{"formula": "Al2 Nb5 V1", "sg": "I4/mmm, #139", "xc": "HSE03", "computed VBM–CBM gap [eV]": 0.00}
{"formula": "Ca1 I6 Rb1 Sb1", "sg": "P312, #149", "xc": "DFT (PBEsol)", "elastic constant C33 [GPa]": 6.16, "elastic constant C44 [GPa]": 4.11, "Poisson's ratio (Voigt–Reuss–Hill average)": 0.335, "speed of sound (longitudinal, polycrystalline) [km s⁻¹]": 1.763, "shear sound speed (polycrystalline) [km s⁻¹]": 0.879, "θD from elastic constants [K]": 81.43}
{"formula": "Al2 Ga2 P3 Sb1", "sg": "R3m, #160", "xc": "SCAN", "remark": "doubtful: it includes the strain energy of another functional's geometry", "heat of formation [eV atom⁻¹]": -0.41}
{"formula": "Au1 Cu1 Pb1 Se4 Zn1", "sg": "I-4, #82", "xc": "DFT-LDA", "DOS within ~0.2 eV of EF [states/eV per atom]": 0.381}
{"formula": "Au1 La1 O1", "sg": "P4/nmm, #129", "xc": "DFT (PBEsol)", "volume per atom [Å3/atom]": 19.9}
{"formula": "Pd3 Ru1", "sg": "Pm-3m, #221", "xc": "BEEF-vdW", "elastic constant C44 [GPa]": 108.0, "Poisson's ratio (Voigt–Reuss–Hill average)": 0.305, "speed of sound (longitudinal, polycrystalline) [km s⁻¹]": 4.993, "shear sound speed (polycrystalline) [km s⁻¹]": 2.646, "θD from elastic constants [K]": 355.4}
{"formula": "AlBiS2", "sg": "C2/c", "xc": "optB88-vdW", "DOS within ~0.4 eV of EF [states/eV per atom]": 0.107, "isotropic shear modulus μ (Hill approximation) [GPa]": 24.94, "Young's modulus (Voigt–Reuss–Hill average) [GPa]": 66.77, "Poisson's ratio (Voigt–Reuss–Hill average)": 0.339, "speed of sound (longitudinal, polycrystalline) [km s⁻¹]": 4.316, "shear sound speed (polycrystalline) [km s⁻¹]": 2.132}
{"formula": "Cu1 Ni5", "sg": "P4/mmm, #123", "xc": "PET-OMat-S (machine-learned potential)", "remark": "without LO-TO splitting", "highest phonon wavenumber at q = 0 (without LO–TO splitting) [cm^-1]": 289}
{"formula": "Ge2 Mo1 Ti1", "sg": "Imm2, #44", "xc": "DFT (PBEsol)", "volume per atom [Å3/atom]": 15.0}
{"formula": "Mg3NbIr4", "sg": "P4/mmm", "xc": "PBEsol+SOC", "DOS within ~0.2 eV of EF [states/eV per atom]": 0.223}
{"formula": "As2 Ba4 Br1 H1", "sg": "R-3m, #166", "case": "+1.5% equibiaxial strain in (0001)", "xc": "HSE06 hybrid DFT", "remark": "without LO-TO splitting", "highest phonon wavenumber at q = 0 (without LO–TO splitting) [cm^-1]": 579}
{"formula": "B2 Cd2 Co3", "sg": "Cmmm, #65", "xc": "DFT (PBEsol)", "net spin moment [μ_B/atom]": 0.19}
{"formula": "Al1 Cl5 H2", "sg": "P1, #1", "xc": "HSE06+D3", "density [g/cm³]": 1.672, "mean nearest-neighbour (NN) spacing [angstrom]": 1.682, "a-axis length [angstrom]": 5.303, "b [angstrom]": 6.608, "unit-cell edge length c [angstrom]": 6.740, "average distance from the Cl site to its first coordination shell [angstrom]": 1.875}
{"formula": "K1 Rb3 S2", "sg": "P-4m2, #115", "xc": "HSE06 hybrid DFT", "computed direct gap Eg,dir [eV]": 2.999}
{"formula": "SrMgO2", "sg": "P4/nmm", "xc": "DFT-LDA", "volume per atom [Å3/atom]": 13.2}
{"formula": "Cd1 Na2 Pb1", "sg": "F-43m, #216", "xc": "DFT (PBEsol)", "DOS within ~0.2 eV of EF [states/eV per atom]": 0.184, "average band velocity magnitude at EF [10⁵ m/s]": 7.397, "isotropic shear modulus μ (Hill approximation) [GPa]": 13.90, "Young's modulus (Voigt–Reuss–Hill average) [GPa]": 35.76, "elastic constant C11 [GPa]": 36.71, "elastic constant C12 [GPa]": 23.54}